Compound; Space group; System; Functional; Remark; Result
As2 K2 Pd1; Cmcm; -; r2SCAN+rVV10; -; "volumetric mass density 4.25 g/cm3; energy above the convex hull of competing phases 183 meV per atom; cohesive energy Ec 2.91 eV per atom; Fermi-level density of states 0.63 per eV per atom"
ordered K₀.₅Na₀.₅Si; I4₁/acd; -; r²SCAN; -; "volumetric mass density 1.86 g/cm3; energy above the convex hull of competing phases 72 meV per atom; cohesive energy Ec 2.86 eV per atom"
Co9Ru9InGaAl16; Pmmm; -; r²SCAN; -; average volume per atom 12.6 Å³/atom
Ir9HgSn8Bi2; R-3m; -; r²SCAN; -; "volumetric mass density 13.05 g/cm3; cohesive energy Ec 4.94 eV per atom; Fermi-level density of states 0.394 per eV per atom"
ordered In₀.₅Al₀.₅As(120); Pna2₁; -; r²SCAN; -; ionization energy 5.37 eV
La23RuO24(O2)12; Pm; -; r²SCAN; the magnetic order is undecided; net magnetic moment μ 0.04 μB per atom
Ba2Pt2O5; P21/m; -; r2SCAN+U; -; "volumetric mass density 8.22 g/cm3; energy above the convex hull of competing phases 150 meV per atom"
K2C2O4; Pbam; (111) surface; r2SCAN+rVV10; -; ionization energy 5.14 eV
Na4MoO4Te; P-42m; -; r2SCAN+rVV10; -; average volume per atom 22.4 Å³/atom
Mn1 N3 Ni8 Zn3; Pmmm; V_N⁰ defect; r²SCAN; -; vacancy-induced change in total magnetic moment 1.22 μB
ordered Hg₀.₂Zn₀.₈Te; I4̄; Hᵢ defect; r2SCAN, against HSE06's band edges; -; "donor transition level below the conduction band minimum 0.61 eV; acceptor charge transition level referenced to the VBM 1.09 eV; deepest defect level measured from the nearest band edge 0.61 eV; E_f(H_i⁺, EF = E_VBM) 1.04 eV"
Ba8 O87 P16 Po1 Ta16; C2; -; r²SCAN; -; net magnetic moment μ 0.00 μB per atom